We ran rev-vdW-DF2 on PF3 (P63) (at 1 GPa) (remark: doubtful) and found that its electron effective mass is 2.06 m₀.
When Sr2SiH8 (C2/m) is calculated with evGW0@r2SCAN, the calculated minimum direct energy gap is 5.412 eV.